Simulation summary

crystal & case & theory & lower end of the Ta–Ta bond-length range [angstrom] & longest Ta–Ta bond [angstrom] & shortest Ta–C_ads bond distance [angstrom] & d_max(Ta–C) to the adsorbate [angstrom] \\
\hline
clean Ta(110) & surface Ta atom (bonded to 10 Ta, and to 2 C of the adsorbate; 0.1 Å above the adsorbate-free surface's top heavy atom; one of 2 alike) beside intact adsorbed pyridine, coverage 0.81 per nm² & r²SCAN+rVV10 & 2.83 & 3.47 & 2.35 & 2.37 \\